Simulation summary

Task: estimate the DFT (PBE) result for Ni on the Au site (NiAu) in AuLi3 in Fm-3m (1 in 8).
Answer: lattice constant a 6.289 Å, mean distance from the doped site to its 8 nearest neighbours 2.661 Å and change in volume per atom -1.422 %

Q: What does r2SCAN meta-GGA give for a Si substitutional (SiGe) in simple cubic germanium (1 in 32)?
A: The lattice constant a is 2.674 Å, the mean distance from the doped site to its 6 nearest neighbours is 2.592 Å and the change in volume per atom is -0.489 %.

Q: What does DFT (PBE) give for BeZn2S2Te in Imm2?
A: The lattice constant a is 3.874 Å, the lattice constant b is 3.918 Å and the lattice constant c is 16.59 Å.

Task: estimate the DFT (PBEsol) result for SiGe3 in P-4m2.
Answer: lattice constant a 3.964 Å, lattice constant c 5.605 Å, density 4.638 g/cm³, mean distance to the nearest neighbour 2.418 Å and mean distance from Ge to its 4 nearest neighbours 2.434 Å